Simulation summary

We ran LAK on β-Ge2Mo [I4/mmm, tetragonal] (r2SCAN structure) and found that its ballistic conductance per unit area across the (001) plane is 0.0902 ×10¹⁵ S/m², its ballistic conductance per unit area across the (100) plane is 0.0914 ×10¹⁵ S/m², its ballistic conductance per unit area across the (110) plane is 0.0959 ×10¹⁵ S/m², its ballistic conductance per unit area across the (101) plane is 0.103 ×10¹⁵ S/m² and its ballistic conductance per unit area across the (111) plane is 0.100 ×10¹⁵ S/m².

When cleavage of the WBr3–O bond in gas-phase WOBr3 is calculated with PBE0-D3(BJ)//ωB97X-D3(BJ) (remark: not checked against measurements), the energy required to break the bond at T = 0 K is 6.88 eV.

We ran ωB97M-V/SMD//B3LYP-D4 on B–O bond cleavage in the borosilicate glass cluster model [B(OH)F2-OSiH3]⁻ by HF2⁻ in aqueous solution (3 further explicit waters, etchant at 1 mol/L, dissociative path) (remark: this method missed its lab check; continuum solvation is poor at so high a charge; rough, as its top isn't a saddle) and found that its ΔG‡ component at 25 °C from the electronic energy in vacuum is 257.5 kJ mol⁻¹, its continuum solvation contribution to ΔG‡ at 25 °C is -215.5 kJ mol⁻¹, its zero-point energy contribution to the Gibbs free energy of activation at 25 °C is 2.6 kJ mol⁻¹, its thermal enthalpy term in the activation free energy at 25 °C is 5.6 kJ mol⁻¹ and its entropy term (-TΔS) of the free energy barrier at 25 °C is 36.2 kJ mol⁻¹.

We ran r²SCAN on 4.5×10²⁰ cm⁻³ Te-doped SiC (polytype 3C, F-43m, C-site dopant fraction 0.926%) (periodic array of neutral dopants, at the undoped r2SCAN lattice) (remark: not checked against measurements) and found that its spin-orbit correction to the Fermi energy measured from the conduction band minimum of the undoped host with rigid bands at the same electron density is 0.000 eV.

When the reaction SiCl2(g) + H* → SiHCl2* (insertion in a surface bond) at a surface Ge atom on H-passivated Ge(110) (1.36 nm² cell) is calculated with transition-state theory on ωB97M-V//r2SCAN+rVV10 with a CCSD(T) cluster correction (remark: not checked against measurements), the log10 of the gas-surface reaction rate in s⁻¹ per free site at a reactant gas pressure of 1 Torr and 300 °C is -2.2, the log10 of the gas-surface reaction rate in s⁻¹ per free site at a reactant gas pressure of 1 Torr and 400 °C is -1.7, the log10 of the gas-surface reaction rate in s⁻¹ per free site at a reactant gas pressure of 1 Torr and 500 °C is -1.2, the log₁₀ of the first-order rate constant for reaction from the adsorbed state, in s⁻¹, at 300 °C is 5.8, the log₁₀ of the first-order rate constant for reaction from the adsorbed state, in s⁻¹, at 400 °C is 6.8 and the log₁₀ of the first-order rate constant for reaction from the adsorbed state, in s⁻¹, at 500 °C is 7.5.

When SiHI3 on Si-terminated RhSi(011) in the MnP structure, indexed with b < a < c is calculated with optB88-vdW//rev-vdW-DF2 (remark: the same calculation in rev-vdW-DF2 missed its lab check on binding energies; some starts fell apart, so it may be short-lived), the ΔG of adsorption at 200 °C and a pressure of 10 Pa, harmonic adsorbate model is 0.36 eV, the ΔG of adsorption at 300 °C and a pressure of 10 Pa, harmonic adsorbate model is 0.62 eV and the ΔG of adsorption at 400 °C and a pressure of 10 Pa, harmonic adsorbate model is 0.89 eV.

We ran optB88-vdW//rev-vdW-DF2 on the reaction RhCl(PF3)2* → Rh(PF3)2* + Cl* on Rh(111) precovered with 5.7 NH per nm² (1.57 nm² cell) (remark: the same calculation in rev-vdW-DF2 missed its lab check on clean surfaces' barriers) and found that its intrinsic activation energy of the surface step, from the adsorbed reactant is 0.41 eV, its ETS relative to the gas-phase reactant is -2.82 eV and its change in transition-state energy from the clean surface, with both energies relative to the gas is 0.52 eV.

When an In atom (bonded to 5 O; to 6 O without the defect; 3.80 Å from the defect) at an O vacancy holding two H (charge +2; as one H on metal and a hydroxyl; the missing O was bonded to 1 In and 2 Ga; nearest metals In at 1.8 Å, Ga at 1.8 Å, Ga at 2.7 Å, Ga at 2.9 Å and Ga at 3.5 Å) in non-crystalline In-Ga oxide of metal composition In:Ga = 3:1 is calculated with r²SCAN (remark: not checked against measurements; a learned potential made the glass; without the cell's charged background, about 0.2 eV higher per unit of positive charge; with the core hole its sign may differ), the In 1s binding energy shift in the initial-state approximation, relative to the In mean in the pristine film is -0.35 eV and the initial-state In 1s core-level binding energy shift relative to the same atom in the defect-free structure is -0.03 eV.

When an N atom (bonded to 2 C and Hf) of intact adsorbed HfCp(NMe2)3 on p(2×1)-O/Mo(110) (0.5 ML, threefold hollow) (coverage 0.89 per nm²) is calculated with r2SCAN ΔSCF on r2SCAN+rVV10 geometries (remark: not checked against measurements; at best metastable, as a reacted form is lower; the hole is probably overscreened in this small cell), the N 1s XPS chemical shift vs. gas-phase Hf(C5H5)[N(CH3)2]3 (N bonded to 2 C and Hf) after adding the surface's pre-adsorption work function is 0.20 eV and the final-state (screening) part of the N 1s shift (relative to N bonded to 2 C and Hf in gaseous HfCp(NMe2)3, after adding the adsorbate-free surface's work function) is -1.47 eV.

We ran r2SCAN + T-matrix and Boltzmann transport on the Ga vacancy in cubic AsGa (charge -3, no free-carrier scattering) (remark: this method missed its lab check on dopants that give free carriers; the defect's scattering is probably a little low; the change in the bonds probably reaches beyond the atoms calculated; a lower structure may have been missed; this charge state may not be the stable one) and found that its lattice thermal conductivity κL (300 K, 1e17 defects/cm³) is 42.5 W/(m K), its kL (300 K, defect conc. 1e18 cm⁻³) is 41.7 W/(m K), its κ_lat(300 K) at a defect concentration of 1×10¹⁹ cm⁻³ is 35.6 W/(m K), its phonon thermal conductivity at room temperature and a defect density of 1 × 10²⁰ cm⁻³ is 18.8 W/(m K) and its κL at room temperature with 1 × 10²¹ defects/cm³ is 6.61 W/(m K).

When an isolated pair of neutral He and Mo atoms (lowest electronic state found, the interaction energy over the bare nuclei's repulsion) is calculated with scalar-relativistic r2SCAN (remark: not checked against measurements), the Coulomb screening function at an internuclear distance of 1.3 Å is 0.00666, the Coulomb screening function at an internuclear distance of 1.4 Å is 0.00504, the Coulomb screening function at an internuclear distance of 1.5 Å is 0.00371, the Coulomb screening function at an internuclear distance of 1.6 Å is 0.00277, the Coulomb screening function at an internuclear distance of 1.8 Å is 0.00163 and the Coulomb screening function at an internuclear distance of 2 Å is 0.00104.

When the P_Si defect 3.8 Å beneath the Co/Si-terminated (110) surface of CoSi2 is calculated with BEEF-vdW on rescaled rev-vdW-DF2 geometries (remark: the same calculation in rev-vdW-DF2 missed its lab check on pure metals), the formation energy of substitutional P at the Si site relative to PH3(g) − 3/2 H2(g) and Si(s) is -0.05 eV.

We ran DD-r2SCAN on a defect pair of a vacant O site and a vacant Si site (Va_O–Va_Si) in zircon-type O4SiZr (in its lowest form at each charge) (remark: not checked against measurements) and found that its lowest principal value of the elastic dipole tensor for q = -2, EF = E_VBM (positive = expansive) is 4.3 eV, its intermediate principal value of the elastic dipole tensor (positive = expansive) for charge state -2, Fermi level at the VBM is 7.2 eV and its P1 in the -2 charge state for EF = Ev (elastic dipole principal values ordered P1 ≥ P2 ≥ P3, positive for dilatation of the crystal) is 16.6 eV.

We ran r2SCAN-D4//ωB97X-D3(BJ) on gaseous IrFCl3 (name: trichlorofluoroiridium) and found that its ΔEel(quartet → doublet) is 0.74 eV.

We ran PBE0-D3(BJ)//ωB97X-D3(BJ) on the gas-phase dissociation IrCp(thf) → Ir(thf) + Cp (thf: tetrahydrofuran) (remark: not checked against measurements; includes a large, rough spin-orbit shift; a ground state's spin is unsure) and found that its energy required to break the bond at T = 0 K is 3.58 eV.

We ran LAK on r2SCAN geometries on a 3C-SiC crystal (F-43m) with 3.0×10²¹ arsenic atoms per cubic centimeter incorporated on 6.25% of its silicon sites (periodic array of neutral dopants, at the undoped r2SCAN lattice, no spin-orbit coupling) (remark: not checked against measurements) and found that its Fermi energy measured from the bottom of the conduction band for rigid filling of the undoped host bands with as many electrons is 0.940 eV and its rigid-band density of states at the Fermi level of the undoped host at the same electron concentration is 5.6e+21 per eV per cm³.

When an In atom (bonded to 6 O at 2.12 to 2.27 Å) in InGaZnO4 in the amorphous state (defect-free, quenched sample 8) is calculated with r²SCAN (remark: such values missed their lab check, which had only other elements; a learned potential made the glass), the nuclear quadrupole interaction constant C_Q(¹¹⁵In) is -168 MHz and the ηQ is 0.62.

We ran r2SCAN+rVV10 on an Al atom (bonded to 2 C, and to 2 Ru of the surface) of intact adsorbed AlHMe2 on bare RuAl(110) surface (coverage 1.00 per nm²) (remark: partly dissociated, with a bond stretched by over 18%; at best metastable, as a reacted form is lower) and found that its Al-C bond distance is 1.98 Å, its length of the shortest bond from aluminum to surface ruthenium is 2.56 Å, its distance from Al to the farthest surface Ru atom bonded to it is 2.70 Å and its Δz above the uppermost heavy atom of the adsorbate-free surface is 2.2 Å.

We ran r²SCAN on a Zn atom (bonded to 4 O; 3.21 Å from the defect) at interstitial H (charge -1; as H on metal; nearest metals Zn at 1.6 Å, Zn at 1.9 Å, In at 2.9 Å, Zn at 3.0 Å and Zn at 3.0 Å) in non-crystalline In-Zn oxide of metal composition In:Zn = 1:3 (remark: such values missed their lab check; a learned potential made the glass; usually not the lowest form at this charge) and found that its ⁶⁷Zn NQCC (C_Q) is 20.2 MHz and its ηQ is 0.33.

When the Ga + Tl system (two neutral atoms in free space) (lowest electronic state found, relative to the separate atoms) is calculated with scalar-relativistic PBE0 (remark: not checked against measurements), the interatomic potential at 0.8 Å is 537.9 eV, the interatomic potential at 0.9 Å is 335.1 eV and the interatomic potential at 1 Å is 211.8 eV.

When gaseous MoHCl3 is calculated with ωB97X-D3(BJ), the dipole moment μ is 0.32 D.

We ran GGA-PBEsol on t-phase ZrO2 (space group P42/nmc) (clamped to the polar phase's (111) plane at -1% biaxial strain, in its own lowest orientation) (remark: not checked against measurements) and found that its orientationally averaged ε∞ is 5.58.

When NbBr3(ads) on NbSi2(10-12) with Si termination is calculated with rev-vdW-DF2 (remark: this method missed its lab check on binding energies; the surface itself rearranges), the ΔG of adsorption at 200 °C and a pressure of 10 Pa, harmonic adsorbate model is -3.10 eV, the ΔG of adsorption at 300 °C and a pressure of 10 Pa, harmonic adsorbate model is -2.79 eV and the ΔG of adsorption at 400 °C and a pressure of 10 Pa, harmonic adsorbate model is -2.49 eV.

When the etch step (*O)3Si(CH3) + HF(g) + NH3(g) → (*O)2SiF(CH3) + *OH + NH3(g) (HF breaking the Si-O back bond, with NH3 as the proton's relay) on amorphous SiO2 surface bearing 4.1 Si-CH3 groups per square nanometer (at the Si that starts bonded to O at 1.62, O at 1.64, O at 1.67 and C at 1.85 Å, whose 1.62 Å bond breaks, 1.45 nm² cell) is calculated with HSE06-D3(BJ)//r2SCAN+rVV10 with a CCSD(T) cluster correction (remark: r2SCAN+rVV10 missed its lab check on barriers; a better way to the gas may need less; may include the release of crowding strain; one patch of a glass that a learned potential made; one site of one small amorphous model), the effective activation energy Ea,eff (largest rise from any state to any subsequent state, desorption included) is 0.89 eV.

When the third intermediate in the aqueous cleavage of the Zr-O bond of Zr(OH)2F-OZr(OH)3 (a cluster model of ZrO2) by HF with H3O⁺ (3 further explicit waters, etchant at 1 mol/L, its parts already together, a path on which the metal first binds the new group; at this point: with the bond whole and a new group other than water on the metal) is calculated with ωB97M-V/SMD//B3LYP-D4, the Wiberg bond order (WBO) of the zirconium–oxygen bond to the leaving group is 0.20, the IAO-derived charge of the zirconium center is 1.81 e and the intrinsic atomic orbital (IAO) charge of the departing oxygen is -0.68 e.

When the step along [001] on the (110) surface of MoSi2 (C11b structure, unreconstructed, one layer high, from the vicinal (310) surface with terraces 4.5 Å wide) is calculated with GGA-PBEsol (remark: such dipoles came out smaller than the few measured ones), the step dipole per period along the edge (positive values lower the work function) is -0.382 D.

We ran transition-state theory on optB88-vdW//r2SCAN+rVV10 on the reaction C3H4F3S* → C3H3F3 + S* + H* at a full inhibitor layer of CF3C2H4SH (bound by CF3C2H4SH + NH2* → C3H4SF3* + NH3; 3.4 per nm²) on a-Si3N4 slab terminated by NH2 (4.3 nm⁻²) and NH (4.3 nm⁻²) (1.16 nm² cell) (remark: r2SCAN+rVV10 missed its lab check on layers' densities and losses; its edge-sharing tetrahedra may be unusually reactive; one patch of a glass that a learned potential made; the slab has a lower form) and found that its Ea(forward, 250 °C) in the Arrhenius rate law is 1.75 eV, its 250 °C rate constant in the forward direction, as log10(k/s⁻¹) is -3.9, its common logarithm of the rate coefficient for the reverse process (per second) at 250 °C is 3.9, its Ea for desorption of the gaseous product (Arrhenius, 250 °C) is 0.49 eV and its log10[k_des(product) (s⁻¹)] at 250 °C is 11.4.

When self-trapped holes (a peroxide at charge +2) in amorphous In-Ga-Zn oxide (In:Ga:Zn = 2:1:2) (on atoms within a few Å of an O site at the top of the valence band, originally bonded to Ga at 1.90 Å, Zn at 1.94 Å, Zn at 2.04 Å, In at 2.11 Å) is calculated with DD-PBE0 (remark: a learned potential made the glass; not checked against measurements, and a related check on crystals missed; a single hole may be bound too weakly; one site in one model; includes a lasting rearrangement of the glass), the correlation energy U is -0.63 eV.

When wurtzite-structure AlN with 50% of its cation sites occupied by Sc ((0001) film at -2% biaxial strain, one quasi-random Al24Sc24N48 cell) is calculated with r²SCAN (remark: the same calculation in r2SCAN+rVV10 missed its lab check), the optical dielectric constant normal to the c-axis is 5.26 and the ε∞ parallel to c is 5.53.

We ran scalar-relativistic MP2 on the Y + La system (two neutral atoms in free space) (lowest electronic state found, relative to the separate atoms) (remark: not checked against measurements) and found that its interatomic potential at 1.4 Å is 57.47 eV, its interatomic potential at 1.5 Å is 38.61 eV, its interatomic potential at 1.6 Å is 25.74 eV, its interatomic potential at 1.8 Å is 10.78 eV, its interatomic potential at 2 Å is 3.214 eV and its interatomic potential at 2.2 Å is -0.169 eV.

When Ru on Ti's site next to a vacancy of Ti in C54 TiSi2 [Fddd] (in the lowest form on its migration path) is calculated with RPBE (remark: a rival form or path lies close; not checked against measurements), the relaxation volume is -10.0 Å³.

When an F atom (in FS; bonded to S) of reacted SF6 (split into FS (on W) and 5 × F (on W)) on clean W(110) (coverage 0.88 per nm²) is calculated with PBEsol ΔSCF on r2SCAN+rVV10 geometries (remark: not checked against measurements; other products may be lower), the F 1s binding energy plus the adsorbate-free surface's work function minus the 1s binding energy of F bonded to S in gaseous SF6 is -6.89 eV.